At the rev-vdW-DF2 level, the reaction Cu(hfac)(cod)* → Cu(cyclo[CH2CH2CHCHCH2CHCHCH])(hfac)* + H* on Al-terminated θ-CuAl2(001) precovered with 1.6 hfac per nm² (1.83 nm² cell, cod: 1,5-cyclooctadiene, hfac: hexafluoroacetylacetonate) (remark: this method missed its lab check on clean surfaces' barriers; the barrier may be far too high, as the path may not begin at the reactant's lowest pose; the surface itself rearranges; the layer rearranges into a higher form than its reference, and a lower one may exist; the barrier may be too low, as DFT didn't follow the whole path; it binds differently on the clean surface) shows a TS energy shift, covered minus clean surface, gas-referenced of 1.28 eV.
At the HSE level, S on C's site with added H near the interface of SiO2 on 4H-SiC(11-20) (2.2 Å into the 4H-SiC from interface 1) (remark: one site in one model; this method missed its lab check) shows an isotropic C-13 hyperfine coupling of the atom with the most spin at charge state +2 of 58.9 MHz.
According to r2SCAN ΔSCF, an In atom (with a share of the trapped electrons; neighbours O at 2.23, 2.27, 2.29 and 2.31 Å; nearest metal Zn at 2.93 Å; 1.93 Å from the defect) at an O vacancy with one H 2.3 Å away (charge -1; as H on metal; the missing O was bonded to 1 In and 3 Zn; the metals nearest to the vacant site are In at 1.9 Å, Zn at 2.0 Å, Zn at 2.2 Å, Zn at 2.2 Å and In at 3.0 Å) in amorphous InZnO_x (In/Zn = 1/1) (remark: not checked against measurements; a learned potential made the glass; it may ionize in a larger cell; metals trap two of the electrons, and in HSE06 such forms are almost never as stable as charge +1; without the cell's charged background, about 0.2 eV higher per unit of positive charge) has a ΔBE(In 3d) relative to the In mean in the defect-free film of -0.58 eV.
According to r2SCAN ΔSCF on r2SCAN+rVV10 geometries, a surface In atom (bonded to 5 O, and to F of the adsorbate; 1.4 Å below the adsorbate-free surface's top heavy atom; one of 2 alike) beside reacted MoF6 (split into F5MoO (with O from the slab, on In) and F (on In)) on hydroxylated (111)-oriented slab of bixbyite In2O3 with 3.4 bridged OH groups per nm² (at a coverage of 0.56/nm²) (remark: its lab check passed, but had no case like this; other products may be lower) has an In 3d5/2 CLS relative to the substrate component of 0.54 eV, an In 3d5/2 CLS in the initial-state approximation, relative to the substrate peak of 0.37 eV and a final-state term of ΔEB(In 3d5/2) relative to the substrate peak of 0.17 eV.
According to r2SCAN with HSE06 band edges, Ir substituting for Sc in ordered Sc0.125Al0.875N [Cm] (ordered alloy, under the most favorable growth conditions for the defect, Δμ_Ir = 0 eV and Δμ_Sc = -3.33 eV relative to the elemental phases) (remark: the host itself is unstable; the chemical potentials are unsure; not checked against measurements) has a defect formation energy at the valence band maximum (q = +2) of -0.45 eV, a defect formation energy at the valence band maximum (q = +1) of 1.54 eV, a defect formation energy at the valence band maximum (q = 0) of 4.26 eV, a defect formation energy at the valence band maximum (q = -1) of 7.66 eV, a defect formation energy at the valence band maximum (q = -2) of 11.93 eV and a formation energy (EF = Eg/2) of 4.21 eV.
At the HSE06 ΔSCF on r2SCAN+rVV10 geometries level, a C atom (bonded to H, 2 C and Y; one of 12 alike) of intact adsorbed Y(MeCp)3 on (101)-oriented α-cristobalite SiO2 with a single-silanol surface concentration of 4.9 × 10¹⁴ cm⁻² (at a coverage of 0.61/nm²) (remark: not checked against measurements) shows a core-level C 1s binding-energy shift (relative to C bonded to H, 2 C and Y in gaseous Y(MeCp)3, a mean over 12 such atoms) of -0.44 eV.
At the optB88-vdW//rev-vdW-DF2 level, the reaction Rh(CH2CHCH2)(CO)2* → Rh(CH2CHCH)(CO)2* + H* on Si-terminated MnP-type RhSi(011) (axes b < a < c) precovered with 7.6 I per nm² (1.58 nm² cell) (remark: the same calculation in rev-vdW-DF2 missed its lab check on clean surfaces' barriers; the layer rearranges into a higher form than its reference, and a lower one may exist; only an estimate, as no saddle converged) shows an Ea,app (from the gas-phase reactant) of 2.38 eV.
According to DD-r2SCAN, Sc substituting for Hf paired with N substituting for O in monoclinic HfO2 [P21/c] (global-minimum configuration found for each charge state) (remark: not checked against measurements) has a relaxation volume in charge state +1 with the Fermi level at the valence band maximum of 1.9 Å³ and a relaxation volume ΔV_rel of the +1 charge state, Fermi energy at the conduction band edge of 3.2 Å³.
According to r2SCAN+rVV10, the etch reaction 1/2 Al2O3(s) + 3 HCl(g) + 2 CH3CN(g) → AlCl3(CH3CN)2(g) + 1.5 H2O(g) of bulk Al2O3 [R-3c] has an overall energy of reaction per atom etched of -0.21 eV.
At the HSE06 ΔSCF on r2SCAN geometries level, a Zn atom (with a share of the trapped electrons; neighbours O at 1.95, 1.99 and 2.04 Å; nearest metal Zn at 2.41 Å; 1.83 Å from the defect) at an O vacancy holding one H (charge -1; as H on metal; the missing O was bonded to 4 Zn; nearest metals Zn at 1.6 Å, Zn at 1.8 Å, Zn at 1.8 Å, Zn at 2.5 Å and Zn at 3.4 Å) in amorphous GaZnO_x (Ga/Zn = 1/5) (remark: not checked against measurements; a learned potential made the glass; metals trap two of the electrons, and in HSE06 such forms are almost never as stable as charge +1; without the cell's charged background, about 0.2 eV higher per unit of positive charge) shows a ΔBE(Zn 2p) relative to the Zn mean in the defect-free film of -0.32 eV.
According to r2SCAN with half a core hole, an O atom (neighbours Ga at 1.82 Å (which has 4 O), Ga at 1.90 Å (4 O), In at 2.14 Å (5 O)) in amorphous InGaO_x (In/Ga = 1/5) (quenched, defect-free, sample ID 8, 1 eV broadening applied, energy calibrant: measured ZnO peak) (remark: such values missed their lab check; a learned potential made the glass) has an onset energy of the oxygen K-edge NEXAFS spectrum at the 0.25 Mb level of 532.40 eV, an O K-edge absorption centroid position in the 528–548 eV window of 539.29 eV, an E_peak (O K-edge XAS, peak 1 of 3) of 534.5 eV, an O K-edge absorption peak energy (2nd of 3 peaks) of 538.4 eV and an oxygen K-edge NEXAFS peak position (3rd peak out of 3) of 546.9 eV.
At the GGA-PBEsol level, a Zn monovacancy paired with Ga substituting for Zn in zinc-blende ZnS [F-43m] (in the lowest-energy configuration along its migration path) (remark: not checked against measurements) shows a relaxation volume in charge state -1 with the Fermi level at the valence band maximum of -10.1 Å³ and a relaxation volume ΔV_rel of the -1 charge state, Fermi energy at the conduction band edge of -18.9 Å³.
According to PBEsol on r2SCAN+rVV10 geometries, a wurtzite Zn0.67Mg0.33O(0001) film sandwiched between two Mo(110) electrodes under short-circuit boundary conditions (8 cation planes thick, ordered alloy with zigzag chains of the minority cation, bcc Mo strained to the film, single domain) (remark: the same calculation in HSE06 missed its lab check; the electrode is strained by up to 5.3%; an interface reacted; carriers spilled into the film in r2SCAN+rVV10, so barriers and fields reflect a pinned band edge, not the interface) has an electron injection barrier at the electrode from which the polarization points away of -0.69 eV, an electron Schottky barrier height with polarization pointing toward the interface of -0.17 eV, a hole barrier height for polarization directed away from the interface of 2.30 eV and a p-type Schottky barrier with polarisation pointing towards the interface of 1.78 eV.
According to rev-vdW-DF2//r2SCAN+rVV10, the etch step *WF5 + *F → WF6(g) (the W is an adatom, and takes F from the terrace) on W(110) with 0.9×10¹⁴ cm⁻² F adsorbed on the terrace (surface unit cell of 1.13 nm²) (remark: not checked against measurements; a higher saddle may lie on the way; its electronic state is in doubt; the path was followed in a higher electronic state; the saddle may be that of another motion) has a reverse activation energy from the adsorbed products of 0.45 eV.
According to r²SCAN, single hydrogen atom at an oxygen vacancy site in amorphous Al-Sn-Zn oxide, cation ratio Al:Sn:Zn = 1:2:4 (site average) (remark: a learned potential made the glass; not checked against measurements) has a lowest single-hop barrier from metal-bound H to hydroxyl, charge state +1 of 1.23 eV and a lowest single-jump barrier, M–H → M′–H, charge +1 of 1.62 eV.
At the ωB97X-D3(BJ) level, the gas-phase abstraction Sc(MeCp)3 + CH3 → Sc(cyclo[C(CH2)CHCHCHCH])(MeCp)2 + CH4 shows an activation entropy ΔS‡ at 298 K and 1 bar for the doublet pathway from isolated reactants of -139.9 J/(mol K) and a ZPE correction to the doublet barrier height measured from the isolated reactants of -1.7 kJ/mol.